Calculated properties

formula & space group & case & functional & computed band gap [eV] & expt. \\
\hline
zinc-blende GaAs & F-43m, #216 & - & N12-SX & 1.38 & band gap 1.5 eV (zincblende) \\
t-HfO$_2$ & - & -1.2% isotropic strain within the (100) plane & HISS & 7.09 & unstrained HfO2 (monoclinic, P21/c): band gap 5.8 eV \\